First-principles data

| compound | space group | case | theory | remark | work function φ [eV] |
|---|---|---|---|---|---|
| BaFe$_{2}$PAs(100) surface | #107 | 5.8 Å thin film | DFT (PBE) | doubtful | 3.66 |